Computed values

compound & symmetry & case & method & result \\
\hline
In2Ga2Se3S & Fmm2 & - & r²SCAN & calculated density 5.200 g/cm^3; average distance from each atom to its closest neighbor 2.558 Å; unit-cell edge length a 6.268 Å; cell parameter along the b axis 11.37 Å; cell length c 11.43 Å; Se–neighbour distance averaged over the 2 closest atoms 2.434 Å \\
LaPdAg2In4 & R-3m & - & r2SCAN+SOC & electronic density of states near the Fermi level (within about 0.2 eV) 0.417 states/eV per atom \\
Li4Sr3Si2N6 & C2/m & neutral Cu interstitial, 45-atom cell & GGA-PBEsol & calculated largest gap near E$_{F}$ 2.025 eV; calculated energy separation between the highest filled and lowest empty states 0.000 eV \\
TaAs$_{2}$ (tantalum diarsenide) & - & (101) slab, thickness of about 10 Å, with substitution of the outermost As by Ge & HSE & calculated band gap 0.0 eV \\